{"formula": "cubic perovskite HgCsF3", "xc": "DFT (r2SCAN)", "remark": "doubtful", "hole mass (harmonic mean over directions) [m_e]": 0.870}
{"formula": "NiHfGe", "sg": "F-43m", "xc": "WC", "hole mass (harmonic mean over directions) [m_e]": 0.532, "shear modulus (Hill average) [GPa]": 88.83, "Young's modulus (Hill average) [GPa]": 224.5, "elastic constant C11 [GPa]": 271.5, "elastic constant C12 [GPa]": 101.8}